DFT results

Task: estimate the r2SCAN result for migration of the O$_{\mathrm{N}}$–V$_{\mathrm{N}}$ pair in zincblende boron nitride (path: the lowest for long-range travel, charge +2) (remark: the pair may not be bound; a rival form or path lies close; not checked against measurements).
Answer: ΔP$_{min}$, lowest principal value of the transition-state elastic dipole tensor less the orientational average of the ground-state one (P > 0 for expansion) -11.6 eV, middle principal value of the elastic dipole difference between the transition state and the orientational average of the ground state, positive for expansion 18.9 eV and largest principal value of the saddle-point elastic dipole tensor relative to the orientationally averaged ground-state dipole tensor (positive for lattice expansion) 32.8 eV

Q: What does r2SCAN give for Zn migration by the interstitial mechanism in α-quartz GeO2 (P3121) (path: the lowest for long-range travel along one line, charge +2) (remark: a rival form or path lies close; not checked against measurements)?
A: The ΔP$_{min}$, lowest principal value of the transition-state elastic dipole tensor less the orientational average of the ground-state one (P > 0 for expansion) is -2.4 eV, the middle principal value of the elastic dipole difference between the transition state and the orientational average of the ground state, positive for expansion is -2.3 eV and the largest principal value of the saddle-point elastic dipole tensor relative to the orientationally averaged ground-state dipole tensor (positive for lattice expansion) is 3.1 eV.

Task: estimate the PBEsol result for migration of the In$_{\mathrm{Be}}$–V$_{\mathrm{Be}}$ pair in bromellite (beryllium monoxide) (path: the lowest for long-range travel within one plane, charge -1) (remark: a rival form or path lies close; not checked against measurements).
Answer: ΔP$_{min}$, lowest principal value of the transition-state elastic dipole tensor less the orientational average of the ground-state one (P > 0 for expansion) -2.8 eV, middle principal value of the elastic dipole difference between the transition state and the orientational average of the ground state, positive for expansion 1.8 eV and largest principal value of the saddle-point elastic dipole tensor relative to the orientationally averaged ground-state dipole tensor (positive for lattice expansion) 12.0 eV

Task: estimate the r2SCAN result for migration of the Au interstitial in α-aluminum(III) oxide (path: the lowest for long-range travel, charge +1) (remark: not checked against measurements).
Answer: ΔP$_{min}$, lowest principal value of the transition-state elastic dipole tensor less the orientational average of the ground-state one (P > 0 for expansion) -10.1 eV, middle principal value of the elastic dipole difference between the transition state and the orientational average of the ground state, positive for expansion -1.0 eV and largest principal value of the saddle-point elastic dipole tensor relative to the orientationally averaged ground-state dipole tensor (positive for lattice expansion) 10.7 eV

Task: estimate the HSE06 result for migration of the Pt interstitial in ZB gallium monoarsenide (path: the lowest for long-range travel, charge 0) (remark: the same calculation in r2SCAN missed its lab check).
Answer: ΔP$_{min}$, lowest principal value of the transition-state elastic dipole tensor less the orientational average of the ground-state one (P > 0 for expansion) -2.9 eV, middle principal value of the elastic dipole difference between the transition state and the orientational average of the ground state, positive for expansion -0.3 eV and largest principal value of the saddle-point elastic dipole tensor relative to the orientationally averaged ground-state dipole tensor (positive for lattice expansion) 0.9 eV

Q: What does PBEsol give for migration of the Hf$_{\mathrm{In}}$–V$_{\mathrm{In}}$ pair in zincblende indium monophosphide (F$\bar{4}$3m, #216) (path: the lowest for long-range travel, charge -2) (remark: the same calculation in r2SCAN missed its lab check)?
A: The ΔP$_{min}$, lowest principal value of the transition-state elastic dipole tensor less the orientational average of the ground-state one (P > 0 for expansion) is -2.0 eV, the middle principal value of the elastic dipole difference between the transition state and the orientational average of the ground state, positive for expansion is 1.6 eV and the largest principal value of the saddle-point elastic dipole tensor relative to the orientationally averaged ground-state dipole tensor (positive for lattice expansion) is 4.5 eV.

Task: estimate the HSE06 result for migration of the In$_{\mathrm{Al}}$–V$_{\mathrm{Al}}$ pair in zincblende aluminium arsenide (F$\bar{4}$3m, #216) (path: the lowest for long-range travel, charge -3) (remark: a rival form or path lies close; not checked against measurements).
Answer: ΔP$_{min}$, lowest principal value of the transition-state elastic dipole tensor less the orientational average of the ground-state one (P > 0 for expansion) -5.8 eV, middle principal value of the elastic dipole difference between the transition state and the orientational average of the ground state, positive for expansion -1.8 eV and largest principal value of the saddle-point elastic dipole tensor relative to the orientationally averaged ground-state dipole tensor (positive for lattice expansion) 3.3 eV

Q: What does PBEsol give for Ti migration by the interstitial mechanism in CaF2 (Fm-3m) (path: the lowest for long-range travel, charge +2) (remark: the supercell may bias an open shell's anisotropy; not checked against measurements)?
A: The ΔP$_{min}$, lowest principal value of the transition-state elastic dipole tensor less the orientational average of the ground-state one (P > 0 for expansion) is 0.1 eV, the middle principal value of the elastic dipole difference between the transition state and the orientational average of the ground state, positive for expansion is 6.4 eV and the largest principal value of the saddle-point elastic dipole tensor relative to the orientationally averaged ground-state dipole tensor (positive for lattice expansion) is 12.7 eV.

Task: estimate the PBEsol result for migration of the Pd interstitial in hexagonal lanthanum sesquioxide (path: the lowest for long-range travel within one plane, charge +2) (remark: a rival form or path lies close; not checked against measurements).
Answer: ΔP$_{min}$, lowest principal value of the transition-state elastic dipole tensor less the orientational average of the ground-state one (P > 0 for expansion) -1.6 eV, middle principal value of the elastic dipole difference between the transition state and the orientational average of the ground state, positive for expansion 0.6 eV and largest principal value of the saddle-point elastic dipole tensor relative to the orientationally averaged ground-state dipole tensor (positive for lattice expansion) 12.5 eV

Task: estimate the HSE06 result for migration of the In interstitial in C-type yttrium sesquioxide (path: the lowest for long-range travel, charge +3) (remark: not checked against measurements).
Answer: ΔP$_{min}$, lowest principal value of the transition-state elastic dipole tensor less the orientational average of the ground-state one (P > 0 for expansion) -6.4 eV, middle principal value of the elastic dipole difference between the transition state and the orientational average of the ground state, positive for expansion 5.5 eV and largest principal value of the saddle-point elastic dipole tensor relative to the orientationally averaged ground-state dipole tensor (positive for lattice expansion) 18.4 eV

Task: estimate the HSE06 result for Ti migration by the interstitial mechanism in cubic BAs (F-43m) (path: the lowest for long-range travel, charge +1) (remark: a change of spin could lower the barrier; not checked against measurements).
Answer: ΔP$_{min}$, lowest principal value of the transition-state elastic dipole tensor less the orientational average of the ground-state one (P > 0 for expansion) -6.2 eV, middle principal value of the elastic dipole difference between the transition state and the orientational average of the ground state, positive for expansion 9.6 eV and largest principal value of the saddle-point elastic dipole tensor relative to the orientationally averaged ground-state dipole tensor (positive for lattice expansion) 13.7 eV

Task: estimate the PBEsol result for migration of the N interstitial in hafnon (hafnium(IV) silicate) (path: the lowest for long-range travel, charge +3) (remark: not checked against measurements).
Answer: ΔP$_{min}$, lowest principal value of the transition-state elastic dipole tensor less the orientational average of the ground-state one (P > 0 for expansion) -2.3 eV, middle principal value of the elastic dipole difference between the transition state and the orientational average of the ground state, positive for expansion 3.7 eV and largest principal value of the saddle-point elastic dipole tensor relative to the orientationally averaged ground-state dipole tensor (positive for lattice expansion) 7.4 eV

Task: estimate the HSE06 result for migration of the Al interstitial in sinoite (disilicon dinitride oxide) (path: the lowest for long-range travel along one line, charge +3) (remark: not checked against measurements).
Answer: ΔP$_{min}$, lowest principal value of the transition-state elastic dipole tensor less the orientational average of the ground-state one (P > 0 for expansion) 0.8 eV, middle principal value of the elastic dipole difference between the transition state and the orientational average of the ground state, positive for expansion 12.4 eV and largest principal value of the saddle-point elastic dipole tensor relative to the orientationally averaged ground-state dipole tensor (positive for lattice expansion) 19.8 eV

Q: What does r2SCAN give for Sb migration by the vacancy mechanism in C (Fd-3m) (path: the lowest for long-range travel, on C's site, paired with a vacancy of C, charge -1) (remark: depends on the cell's size; this method missed its lab check)?
A: The ΔP$_{min}$, lowest principal value of the transition-state elastic dipole tensor less the orientational average of the ground-state one (P > 0 for expansion) is -28.0 eV, the middle principal value of the elastic dipole difference between the transition state and the orientational average of the ground state, positive for expansion is 29.0 eV and the largest principal value of the saddle-point elastic dipole tensor relative to the orientationally averaged ground-state dipole tensor (positive for lattice expansion) is 49.7 eV.

Q: What does r2SCAN give for Hf migration by the vacancy mechanism in cubic Sc2O3 (Ia-3) (path: the lowest for long-range travel, on Sc's site, paired with a vacancy of Sc, charge -2) (remark: not checked against measurements)?
A: The ΔP$_{min}$, lowest principal value of the transition-state elastic dipole tensor less the orientational average of the ground-state one (P > 0 for expansion) is -16.4 eV, the middle principal value of the elastic dipole difference between the transition state and the orientational average of the ground state, positive for expansion is -0.2 eV and the largest principal value of the saddle-point elastic dipole tensor relative to the orientationally averaged ground-state dipole tensor (positive for lattice expansion) is 5.4 eV.

Task: estimate the r2SCAN result for migration of the Sb interstitial in zircon-type ZrSiO$_4$ (path: the lowest for long-range travel along one line, charge +3) (remark: not checked against measurements).
Answer: ΔP$_{min}$, lowest principal value of the transition-state elastic dipole tensor less the orientational average of the ground-state one (P > 0 for expansion) -5.2 eV, middle principal value of the elastic dipole difference between the transition state and the orientational average of the ground state, positive for expansion -4.8 eV and largest principal value of the saddle-point elastic dipole tensor relative to the orientationally averaged ground-state dipole tensor (positive for lattice expansion) 1.0 eV

Q: What does HSE06 give for Si migration by the vacancy mechanism in zinc-blende ZnS (F-43m) (path: the lowest for long-range travel, on Zn's site, paired with a vacancy of Zn, charge 0) (remark: not checked against measurements)?
A: The ΔP$_{min}$, lowest principal value of the transition-state elastic dipole tensor less the orientational average of the ground-state one (P > 0 for expansion) is -8.3 eV, the middle principal value of the elastic dipole difference between the transition state and the orientational average of the ground state, positive for expansion is -5.9 eV and the largest principal value of the saddle-point elastic dipole tensor relative to the orientationally averaged ground-state dipole tensor (positive for lattice expansion) is 1.4 eV.